Simulation summary

| crystal | space group | case | method | surface energy γ [J m-2] |
|---|---|---|---|---|
| CaMgTl | Pnma | (112) surface | r2SCAN+rVV10 | 0.85 |